Simulation summary

We ran MACE-MPA-0 (machine-learned potential) on orthorhombic CrCTe in Pmn2_1, orthorhombic (+2% equibiaxial strain in (010), other strain components zero) (remark: doubtful: it relaxed to a cell whose proportions differ from the given one's by over 8%) and found that its strain energy is 7.153 meV atom⁻¹ and its mean in-plane stress (negative in compression) is 3.562 GPa.

When trigonal Mg3Cd3SeTe5 in P3m1, trigonal (strained +4.5% in shear between [11-20] and [1-100]) is calculated with PET-OMat-S (machine-learned potential), the strain energy is 2.711 meV atom⁻¹ and the shear stress σ_s is 0.564 GPa.

We ran SevenNet-l3i5 (machine-learned potential) on orthorhombic TiMo6 in Fmmm, orthorhombic (-2.4% equibiaxial strain in (010), other strain components zero) and found that its strain energy is 31.99 meV atom⁻¹ and its mean in-plane stress (negative in compression) is -14.22 GPa.

We ran PET-OMat-S (machine-learned potential) on cubic SrNbO3 (-0.75% equibiaxial strain in (110)) and found that its strain energy is 1.301 meV atom⁻¹ and its mean in-plane stress (negative in compression) is -2.017 GPa.

We ran PET-MAD-S 1.6 (machine-learned potential) on a 2D slab of Hf2ZrS6 (biaxial strain ε_∥ = +1.5%) and found that its strain energy is 4.751 meV atom⁻¹ and its average in-plane stress (tensile positive) is 1.271 N/m.

When a 2D slab of Mg2SnBr6 (biaxial strain ε_∥ = +3%) is calculated with GGA-PBE, the strain energy is 8.415 meV atom⁻¹ and the average in-plane stress (tensile positive) is 0.920 N/m.

When orthorhombic NbWMo2Se8 in Pmm2, orthorhombic (+3% equibiaxial strain in (010)) is calculated with rev-vdW-DF2, the strain energy is 22.64 meV atom⁻¹ and the mean in-plane stress (negative in compression) is 5.400 GPa.

When zinc blende cadmium(II) telluride (+2.4% strain along the [111] axis, no transverse cell relaxation) is calculated with PET-OMAD-S (machine-learned potential), the strain energy is 4.036 meV atom⁻¹ and the uniaxial stress σ (positive in tension) is 1.554 GPa.

We ran CHGNet 0.3.0 (machine-learned potential) on monoclinic Si2GeO6 in C2, monoclinic (-3% equibiaxial strain in (001), other strain components zero) and found that its strain energy is 5.896 meV atom⁻¹ and its mean in-plane stress (negative in compression) is -2.309 GPa.

We ran GGA-PBEsol on tetragonal Ba3Sn2TiO9 in P4/mmm, tetragonal (-0.8% equibiaxial strain in (100)) and found that its strain energy is 2.024 meV atom⁻¹ and its mean in-plane stress (negative in compression) is -2.744 GPa.

We ran PET-OMat-S (machine-learned potential) on orthorhombic HfZr2N3 in Immm, orthorhombic (+1% equibiaxial strain in (100)) and found that its strain energy is 3.169 meV atom⁻¹ and its mean in-plane stress (negative in compression) is 4.221 GPa.

We ran GFN1-xTB (tight binding) on tetragonal CoNiSi2 in P4/mmm, tetragonal (-3.6% equibiaxial strain in (100), other strain components zero) and found that its strain energy is 28.49 meV atom⁻¹ and its mean in-plane stress (negative in compression) is -12.44 GPa.

We ran r²SCAN on K3ClI2 in P-3m1 (+2.4% biaxial strain in the (11-20) plane) and found that its strain energy is 3.313 meV atom⁻¹ and its mean in-plane stress (negative in compression) is 0.538 GPa.

When 2H-SiGe (+2.4% [11-20] uniaxial strain) is calculated with GGA-PBEsol, the strain energy is 5.478 meV atom⁻¹ and the uniaxial stress σ (positive in tension) is 3.417 GPa.

We ran rev-vdW-DF2 on wurtzite cadmium(II) selenide (+2% strain along the [0001] axis, no transverse cell relaxation) and found that its strain energy is 2.675 meV atom⁻¹ and its uniaxial stress σ (positive in tension) is 1.463 GPa.

We ran rigid-ion Morse (force field) on ScAlO3 in R3c (-1.6% biaxial strain in the (0001) plane) and found that its strain energy is 8.045 meV atom⁻¹ and its mean in-plane stress (negative in compression) is -8.159 GPa.

We ran PET-MAD-S 1.6 (machine-learned potential) on hafnium indium carbide MAX phase (+3% equibiaxial strain in (0001)) and found that its strain energy is 24.02 meV atom⁻¹ and its mean in-plane stress (negative in compression) is 7.037 GPa.

We ran GGA-PBE on monoclinic YSc2AlN4 in C2/m, monoclinic (+2% equibiaxial strain in (100), other strain components zero) and found that its strain energy is 12.36 meV atom⁻¹ and its mean in-plane stress (negative in compression) is 8.264 GPa.

We ran PET-OMAD-S (machine-learned potential) on Hf2TiN3 in C2/m (-1% uniaxial strain along [001]) and found that its strain energy is 1.139 meV atom⁻¹ and its uniaxial stress σ (positive in tension) is -3.457 GPa.

We ran MACE-MPA-0 (machine-learned potential) on monoclinic Zn2GeSiN4 in P2_1, monoclinic (+1.5% equibiaxial strain in (001)) and found that its strain energy is 5.388 meV atom⁻¹ and its mean in-plane stress (negative in compression) is 5.090 GPa.

When orthorhombic La2NCl3 in Ibam, orthorhombic (-0.5% equibiaxial strain in (001)) is calculated with PET-MAD-S 1.6 (machine-learned potential), the strain energy is 0.318 meV atom⁻¹ and the mean in-plane stress (negative in compression) is -0.426 GPa.

When a 2D slab of Bi2S3 (bismuth sulphide) (uniaxial ε = +3% along the shortest lattice translation) is calculated with LDA, the strain energy is 5.455 meV atom⁻¹ and the uniaxial stress (tension positive) is 2.109 N/m.

When CoNiAl2 in Cmmm (+0.5% biaxial strain in the (001) plane) is calculated with PET-OMat-S (machine-learned potential), the strain energy is 0.322 meV atom⁻¹ and the mean in-plane stress (negative in compression) is 0.889 GPa.

When tetragonal CaWO4 (calcium wolframate) in I4_1/a, tetragonal (-3% equibiaxial strain in (001)) is calculated with GGA-PBE (remark: doubtful), the strain energy is 13.46 meV atom⁻¹.

We ran MACE-MPA-0 (machine-learned potential) on cubic Ni (nickel) in Fm-3m, cubic (strained +2.25% in shear between [110] and [001]) and found that its strain energy is 2.345 meV atom⁻¹ and its shear stress σ_s is 3.055 GPa.

We ran GGA-PBEsol on a 2D slab of WS2 (tungsten(IV) sulfide) (+1.6% in-plane uniaxial strain perpendicular to the shortest lattice vector) and found that its strain energy is 3.265 meV atom⁻¹ and its uniaxial stress (tension positive) is 2.262 N/m.

We ran CHGNet 0.3.0 (machine-learned potential) on berlinite aluminium orthophosphate (strained +4.5% in shear between [0001] and [11-20]) and found that its strain energy is 2.705 meV atom⁻¹ and its shear stress σ_s is 1.366 GPa.

We ran rigid-ion Morse (force field) on monoclinic Sn2GeSiO8 in Pm, monoclinic (+1.5% equibiaxial strain in (001)) and found that its strain energy is 5.225 meV atom⁻¹ and its mean in-plane stress (negative in compression) is 5.306 GPa.

When hexagonal close-packed technetium (+2.4% strain along the [1-100] axis, no transverse cell relaxation) is calculated with GGA-PBE (remark: doubtful), the strain energy is 12.55 meV atom⁻¹.

We ran PET-OMat-S (machine-learned potential) on a 2D slab of Sb4Se3Te3 (uniaxial ε = +1.5% along the shortest lattice translation) and found that its strain energy is 1.164 meV atom⁻¹ and its uniaxial stress (tension positive) is 0.759 N/m.

When orthorhombic zinc monoantimonide (+2% strain along the [100] axis, no transverse cell relaxation) is calculated with r²SCAN, the strain energy is 2.827 meV atom⁻¹ and the uniaxial stress σ (positive in tension) is 1.800 GPa.

We ran PET-MAD-S 1.6 (machine-learned potential) on baddeleyite (zirconium(IV) oxide) (+3% equibiaxial strain in (001), other strain components zero) and found that its strain energy is 30.92 meV atom⁻¹ and its mean in-plane stress (negative in compression) is 12.93 GPa.